First-principles data

Within rVV10, a nanosheet of Pd2 S1 Se1 Te2 (remark: doubtful) is found to have a work function of 6.11 eV. Within DFT (r2SCAN), Co4 Mo1 Nb1 (10-10) (P-3m1, no. 164) (4.0 Å thick film) (remark: doubtful) is found to have a magnetic moment of 0.85 μ_B/atom. Within BEEF-vdW, the (010) surface of Ru2Si (Pnma) (4.0 Å film) is found to have a near-Fermi-level density of states (DOS, window half-width ≈ 0.2 eV) of 0.853 states/eV per atom. S1 Se2 Sn2 Te1 (110) (Imm2, no. 44) (5.4 Å thick film) was studied in DFT (r2SCAN), where its ionization potential (IP) equals 4.76 eV. Within DFT (PBEsol), the (010) surface of SrInClBr2 (P21/m) (7.1 Å film) is found to have an ionization potential (IP) of 5.40 eV. Within PBEsol+DMFT, Mg1 Mn1 P1 (P4/nmm, no. 129) is found to have a largest long-lived d-shell local moment in the paramagnetic state of 2.383 μB and a maximum instantaneous local moment of a d shell of 2.850 μB. H6 Mg2 Ru1 (Fm-3m, no. 225) was studied in PET-MAD-S 1.6 (machine-learned potential), where its formation enthalpy equals -0.38 eV atom⁻¹. Within DFT (PBEsol), neutral zinc on the titanium site (11-fold site) in Te2 Ti6 Zn1 (P-62m, no. 189) (27-atom supercell, elemental reference states) is found to have a formation energy E_f of 1.33 eV. strontium molybdate (100) (Cmcm, no. 63) (7.6 Å thick film) was studied in hybrid DFT (HSE06), where its electron affinity χ equals 2.71 eV. BaCaTa2O6 (P4/mmm) was studied in rev-vdW-DF2, where its near-Fermi-level density of states (DOS, window half-width ≈ 0.4 eV) equals 0.255 states/eV per atom. Within DFT (r2SCAN), Br1 Cl5 Pt1 Tl2 (100) (I4mm, no. 107) (10.4 Å thick film) is found to have an ionization potential (IP) of 7.13 eV. A neutral Mg-on-Rh antisite in MgRh3Zn2O8 (R-3m) (28-atom cell, from the pure elements) was studied in optB88-vdW (remark: doubtful: it includes the strain energy of another functional's geometry), where its formation energy E_f equals -3.74 eV. Within hybrid DFT (HSE06), Te substituting for Cl (site 2 of 3) in TlZnCl3 (Cc) (1 in 18) is found to have a theoretical widest DOS gap near the Fermi level EF of 2.188 eV, a theoretical occupied-unoccupied gap of 1.667 eV, a net spin magnetization integrated over the cell of 1 μB and a max. atomic spin moment ms of 0.464 μB. Within DFT (PBEsol), B1 Cr2 Pt6 (111) (Fm-3m, no. 225) (18.4 Å thick film) is found to have a near-Fermi-level density of states (DOS, window half-width ≈ 0.2 eV) of 0.921 states/eV per atom, a spin polarisation near the Fermi level of 71.44 % and a max. atomic spin moment ms of 3.386 μB. Within hybrid DFT (HSE06), magnesium on the mercury site in stannite Cu2HgSnTe4 (1-in-4 replacement) is found to have a theoretical widest DOS gap near the Fermi level EF of 0.530 eV and a theoretical occupied-unoccupied gap of 0.530 eV. Within MACE-MPA-0 (machine-learned potential), manganese on the cobalt site in Co1 Nb1 Ru3 Ti3 (Amm2, no. 38) (1-in-4 replacement) is found to have a substitution energy E_sub of -0.36 eV. Within SOGGA, Al3 Rh2 Ti1 (P4/mmm, no. 123) is found to have a near-Fermi-level density of states (DOS, window half-width ≈ 0.2 eV) of 0.418 states/eV per atom. Within HSEsol, T2-phase Ta5B2Ge is found to have a near-Fermi-level density of states (DOS, window half-width ≈ 0.4 eV) of 0.256 states/eV per atom. Within DFT (r2SCAN), Ga1 La1 Pt2 (P63/mmc, no. 194) is found to have a formation enthalpy of -1.08 eV atom⁻¹. Within DFT (PBEsol), Au3 Bi5 Sb1 (P31m, no. 157) is found to have a near-Fermi-level density of states (DOS, window half-width ≈ 0.2 eV) of 0.476 states/eV per atom, a Hill shear modulus of 12.38 GPa, a Young's modulus E in the Hill approximation of 34.83 GPa, an elastic constant C11 of 82.25 GPa, an elastic constant C12 of 43.48 GPa and an elastic constant C13 of 58.26 GPa. Within DFT (PBEsol), Ag1 Ba1 Si1 (P213, no. 198) is found to have a near-Fermi-level density of states (DOS, window half-width ≈ 0.4 eV) of 0.518 states/eV per atom. Ta2 Zr1 (P63/mmc, no. 194) was studied in DFT (PBEsol), where its near-Fermi-level density of states (DOS, window half-width ≈ 0.4 eV) equals 1.319 states/eV per atom. Neutral silver on the palladium site in Ag1 Pd2 Zn1 (Fm-3m, no. 225) (32-atom supercell, elemental reference states) was studied in vdW-DF2, where its formation energy E_f equals 0.65 eV. Within DFT (PBEsol), Ga1 Ge1 Mg4 Pt2 (11-20) (P-6m2, no. 187) (10.9 Å thick film) is found to have a work function of 4.26 eV.